First-principles data

## Hf26N35 (C2/m)
r2SCAN meta-GGA results
density ρ: 10.53 g/cm³
formation energy ΔE_cp relative to the most competing phases: 43 meV/atom
cohesive energy of the solid: 7.28 eV atom⁻¹
Fermi-level density of states: 0.12 per eV per atom

## HgZn36Mn2PtTe40 (Pm)
r2SCAN+rVV10 results
density ρ: 5.83 g/cm³
formation energy ΔE_cp relative to the most competing phases: 30 meV/atom
cohesive energy of the solid: 2.68 eV atom⁻¹
Fermi-level density of states: 0.08 per eV per atom

## BaY4AcO8 (No. 31)
r2SCAN meta-GGA results
density ρ: 6.53 g/cm³
formation energy ΔE_cp relative to the most competing phases: 77 meV/atom
cohesive energy of the solid: 6.74 eV atom⁻¹
Fermi-level density of states: 0.10 per eV per atom

## ScTiCN (No. 160)
r2SCAN meta-GGA results
density ρ: 4.57 g/cm³
formation energy ΔE_cp relative to the most competing phases: 140 meV/atom
cohesive energy of the solid: 6.72 eV atom⁻¹
Fermi-level density of states: 0.09 per eV per atom

## Nb6SbTe (No. 200)
r2SCAN meta-GGA results
density ρ: 9.14 g/cm³
formation energy ΔE_cp relative to the most competing phases: 0 meV/atom
cohesive energy of the solid: 5.71 eV atom⁻¹
Fermi-level density of states: 0.41 per eV per atom

## lutetium oxyhydroxide (No. 62)
r2SCAN meta-GGA results
density ρ: 7.60 g/cm³
formation energy ΔE_cp relative to the most competing phases: 18 meV/atom
cohesive energy of the solid: 5.91 eV atom⁻¹

## CaAg5Al7 (No. 44)
r2SCAN meta-GGA results
density ρ: 5.55 g/cm³
formation energy ΔE_cp relative to the most competing phases: 13 meV/atom
cohesive energy of the solid: 3.35 eV atom⁻¹
Fermi-level density of states: 0.24 per eV per atom

## CaSb (P-62m)
r2SCAN meta-GGA results
density ρ: 4.13 g/cm³
formation energy ΔE_cp relative to the most competing phases: -23 meV/atom
cohesive energy of the solid: 3.41 eV atom⁻¹
Fermi-level density of states: 0.19 per eV per atom

## rutile-type silica
r2SCAN+rVV10 results
density ρ: 4.29 g/cm³
cohesive energy of the solid: 6.47 eV atom⁻¹
lab value: density 4.28 g/cm³ (stishovite, calculated from X-ray cell), cohesive energy 6.252 eV per atom (stishovite, 298 K, enthalpy of atomisation from thermochemical data)

## TlRhGeSeS3 (R-3)
r2SCAN meta-GGA results
density ρ: 5.01 g/cm³
formation energy ΔE_cp relative to the most competing phases: 35 meV/atom
cohesive energy of the solid: 3.73 eV atom⁻¹

## CaMgGeO4 (No. 62)
r2SCAN meta-GGA results
density ρ: 3.73 g/cm³
formation energy ΔE_cp relative to the most competing phases: 0 meV/atom
cohesive energy of the solid: 5.40 eV atom⁻¹

## YHf2Au7 (No. 123)
r2SCAN meta-GGA results
density ρ: 15.92 g/cm³
formation energy ΔE_cp relative to the most competing phases: 58 meV/atom
cohesive energy of the solid: 4.68 eV atom⁻¹
Fermi-level density of states: 0.31 per eV per atom

## yttrium monosilicide (No. 141)
r2SCAN+rVV10 results
density ρ: 4.50 g/cm³
formation energy ΔE_cp relative to the most competing phases: 44 meV/atom
cohesive energy of the solid: 5.46 eV atom⁻¹
Fermi-level density of states: 0.47 per eV per atom
lab value: YSi (BCr type, Cmcm): density 4.54 g/cm³

## TaWCN (No. 156)
r2SCAN meta-GGA results
density ρ: 15.24 g/cm³
cohesive energy of the solid: 7.75 eV atom⁻¹
Fermi-level density of states: 0.065 per eV per atom

## Cd3TeSeS (No. 156)
r2SCAN+rVV10 results
density ρ: 5.46 g/cm³
formation energy ΔE_cp relative to the most competing phases: 35 meV/atom
cohesive energy of the solid: 2.67 eV atom⁻¹

## LiSr2AsSe (No. 194)
r2SCAN+rVV10 results
density ρ: 4.25 g/cm³
formation energy ΔE_cp relative to the most competing phases: 3 meV/atom
cohesive energy of the solid: 3.94 eV atom⁻¹